{"formula": "trigonal Mg3CdZn4O8", "sg": "P3m1", "xc": "r2SCAN", "lattice constant a [Å]": 3.279, "lattice constant c [Å]": 21.16}
{"formula": "tetragonal Nb5O2", "sg": "I4/mmm", "xc": "r2SCAN+D3(BJ)", "density of states within about 0.4 eV of the Fermi level [states/eV per atom]": 0.561}
{"formula": "BaIr4Si4", "sg": "I4/m", "case": "Sb substituting for Si, 1 in 12", "xc": "rev-vdW-DF2", "remark": "doubtful: it includes the strain energy of another functional's geometry", "substitution energy [eV]": 2.1}
{"formula": "spinel ZnGa2O4", "sg": "Fd-3m", "case": "Rh substituting for Zn, 1 in 4", "xc": "r2SCAN", "net spin moment of the cell [μB]": 3, "largest spin moment on one atom [μB]": 2.011}
{"formula": "orthorhombic RuNi5", "sg": "Pmmn", "xc": "r2SCAN", "lattice constant a [Å]": 3.564, "lattice constant b [Å]": 7.529, "lattice constant c [Å]": 5.027, "density [g/cm³]": 9.713, "mean distance to the nearest neighbour [Å]": 2.477, "shortest distance between two atoms [Å]": 2.464}
{"formula": "rhombohedral CsInBr3", "sg": "R-3", "xc": "MACE-MPA-0 (machine-learned potential)", "formation energy [eV per atom]": -1.4}
{"formula": "LuScS2Br2", "case": "nanosheet", "xc": "r2SCAN", "remark": "doubtful", "electron affinity [eV]": 4.4}
{"formula": "trigonal mercuric oxide (HgO)", "sg": "P3_221", "case": "H-for-O substitution (HO), x_H = 3.7%", "xc": "r2SCAN+D3(BJ)", "lattice constant a [Å]": 3.581, "lattice constant c [Å]": 8.720, "mean distance from the doped site to its 2 nearest neighbours [Å]": 1.773, "change in volume per atom [%]": -0.952}
{"formula": "monoclinic CdZn4SeS3Te", "sg": "C2", "xc": "LDA", "hole mass (harmonic mean over directions) [m_e]": 0.491}
{"formula": "monoclinic Sc4InBiO", "sg": "P2_1/m", "case": "neutral Sc vacancy (VSc) (site 2 of 3), 28-atom host supercell", "xc": "r2SCAN", "largest shift of a host atom [Å]": 0.276}
{"formula": "YMnPdSi2", "sg": "I-4m2", "case": "(100) surface, 8.0 Å film", "xc": "PBEsol+DMFT", "calculated band gap [eV]": 0.0}
{"formula": "(110) tetragonal Ba2SrMg surface", "sg": "P4/mmm", "case": "9.2 Å thin film", "xc": "HSE06", "remark": "doubtful: it includes the strain energy of another functional's geometry", "surface energy [J/m²]": 0.4}
{"formula": "(11-20) trigonal ScAgTe2 surface", "sg": "P-3m1", "case": "10.4 Å thin film", "xc": "r2SCAN+D3(BJ)-ATM", "surface energy [J/m²]": 0.7}
{"formula": "Na3AsSe3", "sg": "R3c", "case": "Ge substituting for As, 1 in 4", "xc": "PBE0", "calculated gap between filled and empty levels [eV]": 1.935, "net spin moment of the cell [μB]": 1, "largest spin moment on one atom [μB]": 0.219}
{"formula": "InGaNAs", "sg": "Cm", "case": "(010) surface, 5.5 Å film", "xc": "r2SCAN+rVV10", "remark": "doubtful: it includes the strain energy of another functional's geometry", "surface energy [J/m²]": 0.6}
{"formula": "Nb2IrSi2", "sg": "C2/m", "case": "neutral Ir vacancy, 30-atom cell, from the pure elements", "xc": "SevenNet-0 (machine-learned potential)", "formation energy [eV]": 1.5}
{"formula": "trigonal InGeGaTe3", "sg": "P3m1", "case": "neutral interstitial Te (Te_i), 24-atom host supercell", "xc": "BLYP", "density of states within about 0.4 eV of the Fermi level [states/eV per atom]": 0.359}
{"formula": "Cr3Pd2", "case": "(110)-oriented slab, ~8 Å thick, outermost Cr replaced by Ta", "xc": "optPBE-vdW", "density of states within about 0.2 eV of the Fermi level [states/eV per atom]": 1.130, "spin polarisation near the Fermi level [%]": -4.69, "largest spin moment on one atom [μB]": 0.467}
{"formula": "(110) tetragonal SrZrPd2 surface", "sg": "P4/mmm", "case": "4.8 Å thin film", "xc": "HSE06", "remark": "doubtful", "density of states within about 0.2 eV of the Fermi level [states/eV per atom]": 0.489}
{"formula": "PdPt2NiGe2", "sg": "P3m1", "case": "Cu substituting for Pt (next to 4 Ge, 3 Pd and 3 Pt), 1 in 12", "xc": "r2SCAN+SOC", "substitution energy [eV]": 1.1}
{"formula": "hexagonal Ta4SbS7", "sg": "P-6m2", "case": "pair in the middle configuration", "xc": "rVV10", "shortest distance between the two Sb atoms [Å]": 3.511}
{"formula": "Ni3Fe", "sg": "R-3m", "case": "(11-20) surface, 7.4 Å film", "xc": "r2SCAN", "surface energy [J/m²]": 2.4}
{"formula": "monoclinic ordered Pt5In2.5Ga0.5", "sg": "P2/m", "xc": "PBEsol", "volume [Å³ per atom]": 16}
{"formula": "SrMg2Cu2Sn2", "sg": "R-3m", "case": "In substituting for Mg, 1 in 8", "xc": "PET-OMat-S (machine-learned potential)", "substitution energy [eV]": 0.7}